Sr2Rh3PdGa4 [P-4m2]; DFT (r2SCAN); mean Bader basin volume (Sr): 17.8 Å³; mean Bader basin volume (Rh): 23.3 Å³; mean Bader basin volume (Pd): 21.0 Å³; mean Bader basin volume (Ga): 16.2 Å³